Computed values

monoclinic HfO2 [P21/c], C on O's site next to Sc on Hf's site, charge +2, spin 1/2, on the O site with 3 Hf at a mean 2.08 Å, about C1 symmetry, nucleus: Hf with 6 O at 2.07 to 2.20 Å and 1 C at 2.29 Å, 2.29 Å from the atom with the most spin by HSE06 hybrid DFT (remark: the isotropic part lacks core polarization) -> hafnium-177 hyperfine interaction tensor eigenvalue closest to zero 23.0 MHz, ¹⁷⁷Hf HFC principal value A_ii (second largest in magnitude) 28.9 MHz, largest-magnitude principal value of the ¹⁷⁷Hf hyperfine tensor 61.6 MHz